Pb2TiSnO6 (space group P4/mmm); PBEsol; computed smallest direct gap: 2.193 eV
Hf3 O8 Zr1 (space group C222), -1% biaxial strain in the (010) plane; PBE; computed smallest direct gap: 4.515 eV
Li2BiPF12 (space group P-1); HSE06@PBE; computed smallest direct gap: 4.663 eV
FeSb2S4 (space group Pnma), at 3 GPa; B3LYP (remark: doubtful: the step to a band edge, which was taken from another method's bands, may not hold here); computed smallest direct gap: 1.976 eV
Pb2 S1 Se1, 2D sheet; HSE06@PBE; computed smallest direct gap: 1.766 eV
Hf1 O6 Pb2 Sn1 (space group P4/mmm); r²SCAN; computed smallest direct gap: 2.991 eV
hexagonal La2O3 (space group P-3m1), +3% biaxial strain in the (0001) plane, other dimensions held; PBEsol; computed smallest direct gap: 3.888 eV; vs expt.: La2O3 (C-form, Ia-3): optical gap 5.6 eV (film, onset of strong absorption, UV absorption edge)
corundum-type In2S3, +1.6% biaxial strain in the (0001) plane; r²SCAN; computed smallest direct gap: 0.869 eV; vs expt.: unstrained In2S3 (β, I41/amd): smallest direct gap 2.03 eV (300 K, optical)
Hf1 Pt1 S2 Se2 (space group Pm), +3% shear strain between [010] and [100]; GW (G₀W₀@PBE); computed smallest direct gap: 1.393 eV
Al4 As6 Ga1 In1 (space group C222), +2.4% biaxial strain in the (001) plane, other dimensions held; LDA; computed smallest direct gap: 0.688 eV
Sb2 Se2 Te1 (space group R-3m); PBE+D3(BJ) (remark: doubtful: the gap is so narrow that the bands may be crossed or inverted); computed smallest direct gap: 0.138 eV
Al1 In1 O6 Zn3 (space group R3m); PBEsol; computed smallest direct gap: 1.289 eV